Computed values

Within PBEsol, substitutional Sn on Al sites at the Σ3 (111)[1-10] STGB in CsCl-structured RuAl (areal solute density 1.62 atoms/nm²) (remark: not checked against measurements) is found to have a segregation energy from the same sort of site in bulk RuAl (negative if bound) (most stable site) of -0.28 eV.